First-principles data

- Ca2BiCl in R-3m, gap: own, wavelength: 2000, thickness: 500: r2SCAN+rVV10 with independent particles and r2SCAN+rVV10's gap, at 2000 nm n at 2000 nm (for ħω < direct Eg) 2.77, Δn at 2000 nm (for hν < direct Eg) 0.084
- Ba2BiCl in No. 166, gap: own, wavelength: 2000, thickness: 500: r2SCAN+rVV10 with independent particles and r2SCAN+rVV10's gap, at 2000 nm n at 2000 nm (for ħω < direct Eg) 2.86, Δn at 2000 nm (for hν < direct Eg) 0.011